Computed values

Al in fcc Ir at the Σ = 11 symmetric tilt boundary, GB plane (113), rotation axis [1-10], one solute atom per 0.86 nm²; RPBE (remark: the same calculation in r2SCAN missed its lab check); segregation energy at the most stable site, relative to a substitutional site in bulk Ir (negative = favorable segregation) -0.21 eV
cobalt at the coincidence-lattice interface of iridium (111) with the nitrogen-terminated (111) face of TiN, most stable interstitial site, one solute atom per 1.02 nm², matched at 16:13 surface cells, rotated by 13.9°, TiN strained by 0.8% and 0.8%; r²SCAN (remark: not checked against measurements; an idealized interface, with no sites tried inside the TiN); impurity segregation energy with respect to the substitutional position in bulk Ir (negative = attractive) -0.64 eV